A neutral gallium-site vacancy (V_Ga) in Mn2Ga5 (space group P4/mbm) (site 2c at 0 0.5 0.5, Ga-rich) was studied in DFT (r2SCAN), where its formation energy equals 0.91 eV.

Within r²SCAN+rVV10, a neutral zinc-site vacancy (V_Zn) in Ba2ZnAs2 (space group Ibam) (Zn-rich) is found to have a formation energy of 1.56 eV.

Within DFT (r2SCAN), a neutral calcium-site vacancy (V_Ca) in 6H-Ba3CaIr2O9 (space group C2/c) (Ca-rich) is found to have a formation energy of 6.97 eV.

A neutral manganese-site vacancy (V_Mn) in BaMnAsF (space group P4/nmm) (Mn-rich) was studied in DFT (r2SCAN), where its formation energy equals 2.57 eV.